Calculated properties

According to transition-state theory on HSE06-D3(BJ)//r2SCAN+rVV10, the etch step (*Si)2(*SiH)SiH + HCl(g) → (*Si)2(*SiH)SiCl + H2(g) (HCl replacing H) on Si(100) 2×1 with both atoms of every dimer bearing one H (1.18 nm² cell) (remark: r2SCAN+rVV10 missed its lab check on barriers) has a log10 of the reaction rate per free site (s⁻¹) from the gas at 1 Torr and 25 °C of -14.5, a log10 of the reaction rate per free site (s⁻¹) from the gas at 1 Torr and 250 °C of -6.8, a log10 of the reaction rate per free site (s⁻¹) from the gas at 1 Torr and 600 °C of -2.6, a log10 k_ads→TS (s⁻¹) at 25 °C, adsorbed state as reactant of -8.7 and a log10 k_ads→TS (s⁻¹) at 250 °C, adsorbed state as reactant of 0.3.
At the transition-state theory on r2SCAN+rVV10 level, the reaction O-H* + HfCl4 → O-HfCl3* + HCl (first ligand exchange) on dried amorphous SiO2, with strained, exposed Si and 1.4 free OH per nm² (1.45 nm² cell) (remark: this method missed its lab check on barriers; a higher saddle may lie on the way; a lower path may exist; one patch of a glass that a learned potential made) shows a log10 of the reaction rate per free site in s⁻¹ from the gas at 1 Torr and 300 °C of 4.0, a log10 of the reaction rate per free site in s⁻¹ from the gas at 1 Torr and 400 °C of 3.6, a log10 k_ads→TS (k in s⁻¹) at 100 °C of 2.3, a log10 k_ads→TS (k in s⁻¹) at 200 °C of 4.5, a log10 k_ads→TS (k in s⁻¹) at 300 °C of 5.9 and a log10 k_ads→TS (k in s⁻¹) at 400 °C of 6.9.